low-density a-InGaZnO4 model with ρ = 4.75 g·cm⁻³, O atom (bonded to 1 In, 1 Ga and 1 Zn at 1.86 to 2.05 Å), pristine, quenched model 5 by DFT (r2SCAN) (remark: such values missed their lab check; a learned potential made the glass) → oxygen-17 quadrupolar coupling C_Q 5.48 MHz, electric field gradient asymmetry parameter 0.20